First-principles data

| crystal | space group | case | functional | remark | result |
|---|---|---|---|---|---|
| HfO2 | Pca21 | C on O's site next to Y on Hf's site, in its lowest form at each charge | DFT-HSE06 | the supercell may bias an open shell's anisotropy; not checked against measurements | lowest principal value of the force dipole tensor at defect charge q = 0 (positive when it dilates the crystal) 0.8 eV; second-largest principal component of the elastic dipole tensor for charge state 0 (positive if the defect expands the lattice) 16.7 eV; elastic dipole tensor, max. principal value (q = 0, > 0 for expansion) 24.1 eV |
| 3C-silicon carbide | - | point defect Pd$_{\mathrm{i}}$, in the lowest form on its migration path | DFT-PBEsol | not checked against measurements | minimum eigenvalue of the elastic dipole tensor P(q = +1), electron chemical potential at the VBM (positive for a defect that expands the host) 19.4 eV; intermediate principal value of the elastic dipole tensor (positive = expansive) for charge state +1, Fermi level at the VBM 22.8 eV; highest principal component of the elastic dipole tensor, P$_{max}$ (charge state +1, Fermi level at the valence band maximum, positive for expansion of the host) 34.1 eV |
| α-quartz germanium dioxide | #152 | N$_{\mathrm{O}}$–N$_{\mathrm{O}}$ complex, in its lowest form at each charge | DFT-r2SCAN | not checked against measurements | lowest principal value of the force dipole tensor at defect charge q = 0 (positive when it dilates the crystal) -12.0 eV; second-largest principal component of the elastic dipole tensor for charge state 0 (positive if the defect expands the lattice) -3.0 eV; elastic dipole tensor, max. principal value (q = 0, > 0 for expansion) 4.0 eV |
| alpha-gallium nitride | - | Li$_{\mathrm{Ga}}$–Sn$_{\mathrm{Ga}}$ complex, in its lowest form at each charge | DFT-r2SCAN | not checked against measurements | minimum eigenvalue of the elastic dipole tensor P(q = -1), electron chemical potential at the VBM (positive for a defect that expands the host) 7.7 eV; intermediate principal value of the elastic dipole tensor (positive = expansive) for charge state -1, Fermi level at the VBM 8.3 eV; highest principal component of the elastic dipole tensor, P$_{max}$ (charge state -1, Fermi level at the valence band maximum, positive for expansion of the host) 9.0 eV |